First-principles data

BaLuAgS3 (space group No. 63)
functional: AM05
calculated minimum direct band gap: 1.794 eV

Ca2HfTiO6 (space group No. 87), at 1.5 GPa
functional: PBE0
calculated minimum direct band gap: 5.371 eV

HI3 (space group No. 11), at 3 GPa
functional: MGGAC
calculated minimum direct band gap: 1.067 eV

S (space group C2/m)
functional: HSE06+D3(BJ)
calculated minimum direct band gap: 1.782 eV

SnZrSSe3 (space group No. 11)
functional: HSE12
calculated minimum direct band gap: 1.900 eV

silicon(IV) selenide (space group No. 164)
functional: HSE06+D3(BJ)
calculated minimum direct band gap: 1.944 eV

ScIn3N4 (space group P-43m)
functional: RS-DDH
calculated minimum direct band gap: 2.012 eV

thallium hexachlorostannate (space group No. 225), (001) biaxial strain, ε = -0.75%
functional: HSE06@PBE
calculated minimum direct band gap: 3.595 eV

C4H9NO4Se (space group No. 7), at 3 GPa
functional: HSE06+D3(BJ)
calculated minimum direct band gap: 5.093 eV
harmonic mean of the directional hole effective masses: 1.554 mₑ

C14H10Br2 (space group No. 14), at 1.5 GPa
functional: PBEsol+D3(BJ)
calculated minimum direct band gap: 3.350 eV

MgAl2TiO6 (space group No. 164), with the lattice vectors of MgAl2ZrO6
functional: HSE06
calculated minimum direct band gap: 1.428 eV

Li2BeSiTe4 (space group No. 1)
functional: mTASK
calculated minimum direct band gap: 1.755 eV

lutetium(III) fluoride (space group No. 59)
functional: PBEsol
calculated minimum direct band gap: 6.195 eV

Na2SnBrI3 (space group No. 107)
functional: r²SCAN
calculated minimum direct band gap: 1.113 eV

cadmium diarsenide (space group No. 98), (100) biaxial strain, ε = -1.6%
functional: HSEsol
calculated minimum direct band gap: 1.498 eV

NaCl-type cadmium monosulfide
functional: r²SCAN
calculated minimum direct band gap: 2.328 eV
measured: CdS (P63mc): band gap 2.42 eV (bulk)